DFT results

HSE06 gives vanadium(II) phosphate (V3(PO4)2) [Cmce] a calculated lowest direct bandgap of 3.59 eV, a density ρ of 4.25 g/cm3 and an energy above the convex hull of competing phases of 44 meV/atom.

HSE06 gives Ba4Sb6O19 [I23] a calculated lowest direct bandgap of 2.78 eV.

HSE06 predicts that Na4TeO5 [P-1] has a calculated lowest direct bandgap of 4.16 eV and a calculated E_g^SOC of 4.03 eV.

r2SCANh predicts that Mg3B14C6N8 [P-3] has a calculated lowest direct bandgap of 2.65 eV, a density ρ of 2.32 g/cm3 and an energy above the convex hull of competing phases of 107 meV/atom.

HSE06 predicts that baria (BaO) [P6_3/mmc] has a calculated lowest direct bandgap of 3.50 eV and a calculated E_g^SOC of 3.46 eV. In the lab, BaO (NaCl type, Fm-3m) shows a smallest direct gap of 3.98 eV (single crystal, 2 K, direct gap at X point). In the lab, BaO (rocksalt, Fm-3m) shows a band gap of 4.0 eV.

HSE06 predicts that MgGaAsS [R3m] has a calculated lowest direct bandgap of 2.02 eV and a calculated E_g^SOC of 1.91 eV.

HSE06 gives As2Te2Se [R-3m] a calculated lowest direct bandgap of 0.94 eV and a calculated E_g^SOC of 0.65 eV. Experiment gives As2Te2Se (amorphous) an optical gap of 0.83 eV (298 K, glass; edge at 15% transmission, 0.178 cm thick (absorption about 8 cm-1), optical transmission).

HSE06 gives α-SrSiO3 [C2/c] a calculated lowest direct bandgap of 6.53 eV.